DFT results

Fr2CuAgO4 (Amm2), under uniaxial strain of +1% in the [100] direction by DFT-r2SCAN => lowest optical phonon at the zone centre (negative if imaginary) 42.32 cm⁻¹
ordered SnS0.8Se0.2 (R-3m) by DFT-PBEsol (remark: without LO-TO splitting) => highest zone-center phonon 224 cm⁻¹